Computed values

crystal; symmetry; case; method; remark; result
Ba2NiAl; R3m; on the lattice of Ba2IrAl; PET-OMat-S (machine-learned potential); -; "second-order elastic constant C11 16.68 GPa; second-order elastic constant C12 11.03 GPa; second-order elastic constant C13 -2.70 GPa; second-order elastic constant C33 -2.21 GPa; second-order elastic constant C44 -0.19 GPa"
orthorhombic ScCu3O6; Cmmm; -; optB88-vdW; -; electronic DOS in a window of about ±0.2 eV centered on the Fermi energy 0.670 states/eV per atom
tetragonal Rb2Sc2Bi2S; I4/mmm; -; r2SCAN+rVV10; -; atomic volume 32.6 A^3/atom
orthorhombic Sn2Cd3Se2Te3; Imm2; -; PBEsol; -; "density 6.970 g/cm³; ⟨dNN⟩ 2.916 Å; a-axis length 4.229 Å; cell length b 5.968 Å; c lattice constant 21.06 Å; mean Cd-site bond distance (CN = 6) 2.964 Å"
monoclinic Hf4Pt3Co; Pm; -; PBEsol; -; calculated Eg 0.00 eV
tetragonal ordered PbS0.5Se0.5; P4/mmm; -; LDA; -; atomic volume 25.8 A^3/atom
cubic MgTaRu2; Fm-3m; -; HSE06; -; calculated Eg 0.00 eV
SrPd4O8; R-3m; -; LDA; doubtful: the average over energy may be far from the value at the Fermi level itself, and can even change the other way; electronic DOS in a window of about ±0.4 eV centered on the Fermi energy 0.788 states/eV per atom
TaCoS5; Cmcm; -; rVV10; -; frequency of the lowest Γ-point optical mode (negative values denote imaginary frequencies) 32.11 cm^-1
monoclinic HfAu4Ag; C2/m; -; PBEsol; -; frequency of the lowest Γ-point optical mode (negative values denote imaginary frequencies) 64.29 cm^-1
rock salt yttrium nitride; -; -; MACE-MPA-0+D3(BJ) (machine-learned potential); without LO-TO splitting; top zone-centre optical mode 220 cm^-1
hexagonal MgZnSSe; P63mc; -; HSE06; -; "calculated smallest valence-to-conduction band gap at the same k-point 3.106 eV; optical transition energy (median) 7.441 eV"
monoclinic Ga3AlN2As2; Pm; -1% biaxial strain in the (001) plane; r2SCAN; -; atomic volume 16.0 A^3/atom
orthorhombic Co5Ni; Cmmm; -0.8% uniaxial strain along [100]; v2-sregTM; -; total magnetic moment per atom 1.55 μB/atom
C7H3F2P; P21/m; -; r2SCAN+D4; -; atomic volume 13.1 A^3/atom
rhombohedral MgSc2SiSe6; R-3; -; r2SCAN; -; atomic volume 22.8 A^3/atom